Computed values

Task: estimate the r2SCAN result for MgMoO$_4$ (#14) (remark: doubtful).
Answer: harmonic average of the effective mass of holes over crystal directions 3.700 m_e

Q: What does HSE12s give for CsOsF6 (R-3m) (+2.4% shear strain between [1-100] and [11-20]) (remark: without LO-TO splitting)?
A: The ω$_{max}$(Γ) is 714 cm^-1.

Q: What does PBEsol give for AuBa (#166)?
A: The phonon contribution to the basal-plane electrical resistivity at room temperature is 36.02 μΩ-cm, the phonon contribution to the c-axis resistivity at room temperature is 33.89 μΩ-cm, the λ$_{ep}$ is 0.201 and the electron mean free path at room temperature is 10.34 nm.

Task: estimate the r2SCAN result for CdZn3SeTe3 (R3m) (at 2 GPa) (remark: without LO-TO splitting).
Answer: ω$_{max}$(Γ) 228 cm^-1